Calculated properties

DFT-PBEsol gives ZnPt$_2$Mg$_3$Si$_2$ [#156] (remark: doubtful) a c-axis ρ$_e$-ph at room temperature of 98.96 micro-ohm cm.

DFT-HSE06 predicts that InAlPAs [P-4m2] has a computed minimum direct band gap of 1.812 eV.

DFT-HSE06 gives Bi$_2$YLa [#166] (+1% (10-10) biaxial strain) an average DOS within approximately ±0.2 eV of the Fermi level of 0.097 states/eV per atom, a strain energy per atom of 2.037 meV/atom and an avg. in-plane stress (+ = tension) of 0.946 GPa.

DFT-PBEsol predicts that Ga$_2$Cu$_2$CaLa [#164] (remark: without LO-TO splitting) has a top zone-centre optical mode of 200 1/cm.

AM05 gives IrRh [Pmmn] a volume per atom of 13.7 Å³ per atom.

PET-OMat-S (machine-learned potential) gives Al$_2$Zr$_2$Sc$_4$ON [#139] a volume per atom of 17.2 Å³ per atom.

DFT-PBEsol gives Al$_5$P$_2$As$_2$Sb [#160] a modulus of rigidity (Hill average) of 38.78 GPa, an E$_{Hill}$ of 98.65 GPa, an elastic tensor component C$_{11}$ of 130.9 GPa, an elastic tensor component C$_{12}$ of 45.58 GPa and an elastic tensor component C$_{13}$ of 38.43 GPa.

r²SCAN+SOC predicts that Nb$_3$Ta$_3$As$_3$Sb$_2$P [#5] (-2.25% (001) biaxial strain) has a volume per atom of 17.8 Å³ per atom.

DFT-HSE06 predicts that Sn2Si3C4Ge [P3m1] (+0.5% uniaxial strain along [11-20]) has a computed band gap of 0.00 eV.

DFT-r2SCAN predicts that HfRu4Zn2Ge [P4/mmm] has a ρ(300 K) of 22.3 micro-ohm cm.

HSEsol+SOC predicts that Al$_3$Au$_5$CoZr$_3$ [#44] has a volume per atom of 16.8 Å³ per atom.

rVV10 predicts that GeSn$_2$Se$_6$ [#12] has a volume per atom of 25.8 Å³ per atom.

SevenNet-0 (machine-learned potential) gives In$_2$AlLaO$_6$ [#148] (remark: without LO-TO splitting) a top zone-centre optical mode of 578 1/cm.

PET-OMat-S (machine-learned potential) gives SnSiGe$_2$ [#31] a volume per atom of 25.9 Å³ per atom.

DFT-HSE06 gives Zn$_2$Li$_2$PSb [#160] a m$_e$* of 0.14 m_0.

DFT-PBEsol gives CoVSi [#189] a speed of sound (shear waves, polycrystal) of 4.120 km/s and a θ$_D$^el of 602.9 K.